## α-cristobalite SiO₂(101) surface with 4.9 single silanol groups/nm², reaction O-La(iPrCp)2* + H2O + H2O → O-La(iPrCp)(OH)* + iPrCpH + H2O (co-reactant's ligand exchange; following O-H* + La(iPrCp)3 → O-La(iPrCp)2* + iPrCpH; the grafted La is bonded to two O and two OH of the surface), calculated in a cell of 1.63 square nanometers
transition-state theory on HSE06-D3(BJ)//r²SCAN+rVV10 results
remark: r2SCAN+rVV10 missed its lab check on barriers; a higher saddle may lie on the way; the products lie above the transition state
log10 of the rate constant (s⁻¹) for reaction from the adsorbed state at 100 °C: -5.5
log10 of the rate constant (s⁻¹) for reaction from the adsorbed state at 200 °C: -1.6
log10 of the rate constant (s⁻¹) for reaction from the adsorbed state at 300 °C: 1.0
log10 of the rate constant (s⁻¹) for reaction from the adsorbed state at 400 °C: 2.8